- a free-standing (111) film of 2 cation layers cut from monoclinic (P21/c) ZrO2, in-plane lattice relaxed, with areas as cut, bare: r2SCAN+rVV10 (remark: this method missed its lab check; the film left that phase as it relaxed, and what it became depends on the search) change from the bulk in the spacing between cation layers 1 and 2 (counted from the surface, mean of both faces) 7.9 %